Simulation summary

r2SCAN run on Al4Ca3Mg2P2Si4 (C2/m, #12) finished: heat of formation = -0.61 eV per atom
r2SCAN run on MgNb4O10 (P1, #1) finished: heat of formation = -2.85 eV per atom
r2SCAN run on CaGe2RuTc (I-4m2, #119) finished: heat of formation = -0.42 eV per atom
optB86b-vdW run on 1T-S2Ta finished: heat of formation = -1.11 eV per atom [measured: S2Ta (hexagonal): formation enthalpy = -354 kJ/mol (298 K)]
r2SCAN+rVV10 run on BrGa2Hg4ITe6 (Cm, #8) finished: heat of formation = -0.33 eV per atom
r2SCAN run on B4NbTa (P6/mmm, #191) finished: heat of formation = -0.72 eV per atom
r2SCAN+rVV10 run on BiGeInSnTe6 (R3, #146) finished: heat of formation = -0.23 eV per atom
r2SCAN run on Be3Ru (Pmma, #51) finished: heat of formation = -0.38 eV per atom
r2SCAN run on Cu4Hg2Zn (R-3, #148) finished: heat of formation = 0.09 eV per atom
r2SCAN+rVV10 run on O3Sr4 (R-3m, #166) finished: heat of formation = -2.51 eV per atom
HSE06+D3 run on AlAuSnTe4 (I-4, #82) finished: heat of formation = -0.25 eV per atom
r2SCANh run on inverse perovskite BaH3Li finished: heat of formation = -0.64 eV per atom
r2SCAN run on CdSb3Zn2 (Pbca, #61) finished: heat of formation = -0.07 eV per atom
r2SCAN+U run on MgNiO2 (R-3m) finished: heat of formation = -2.14 eV per atom
r2SCAN run on B24H4La3Sr2 (I4/mmm, #139) finished: heat of formation = -0.58 eV per atom
r2SCAN run on Mg24Bi8N7 (Pm-3m) finished: heat of formation = -0.57 eV per atom
r2SCAN run on ScTaN2 (P63/mmc) finished: heat of formation = -1.87 eV per atom
PBE0 run on F5ORbTiZn (Imma, #74) finished: heat of formation = -3.05 eV per atom
r2SCAN run on BiF16La2Rb4Sb (P1, #1) finished: heat of formation = -3.37 eV per atom
r2SCAN+rVV10 run on CuLiPbRh2SnZr2 (R3m, #160) finished: heat of formation = -0.59 eV per atom
r2SCAN+rVV10 run on AcCu2In (Fm-3m) finished: heat of formation = -0.17 eV per atom
r2SCAN run on Ga24N26O4Zn7 (Imm2, #44) finished: heat of formation = -0.65 eV per atom
r2SCAN run on NbO3Ti (R-3, #148) finished: heat of formation = -2.79 eV per atom
r2SCAN run on SrHf3C2N2 (R-3m) finished: heat of formation = -1.32 eV per atom
r2SCAN run on Be4O7Sn2 (P63mc, #186) finished: heat of formation = -2.41 eV per atom
r2SCAN run on InPTe3Zn3 (R3m, #160) finished: heat of formation = -0.51 eV per atom
r2SCANh run on CdCu2Te4Ti (P-42m, #111) finished: heat of formation = -0.50 eV per atom
r2SCAN run on F3Nb2O3 (I213, #199) finished: heat of formation = -3.14 eV per atom
optB86b-vdW run on BS2Ta2 (P-3m1, #164) finished: heat of formation = -0.99 eV per atom
r2SCAN+rVV10 run on BiSbTh (I4/mmm, #139) finished: heat of formation = -0.76 eV per atom
r2SCAN+rVV10 run on Ag2S3SnTeZn (Cm, #8) finished: heat of formation = -0.39 eV per atom
r2SCAN+rVV10 run on AsSScSe2 (P21/m, #11) finished: heat of formation = -1.10 eV per atom